First-principles data

DFT (r2SCAN) run on Cu3S3SbTe (space group R3m) finished: formation energy = -0.23 eV per atom
DFT (r2SCAN) run on BaCdGaPd (space group R3m), +2% strain applied along the [0001] axis finished: lowest optical phonon at the zone centre (negative if imaginary) = 60.40 cm⁻¹
hybrid DFT (HSE06) run on Br4In2KNa (space group P2/m) finished: calculated band gap = 3.21 eV
MACE-MPA-0 (machine-learned potential) run on W2IrPt (space group I4/mmm) finished: elastic constant C44 = 207.6 GPa, Poisson's ratio (Hill average) = 0.268, longitudinal speed of sound in a polycrystal = 5.382 km/s, transverse speed of sound in a polycrystal = 3.032 km/s, elastic Debye temperature = 405.1 K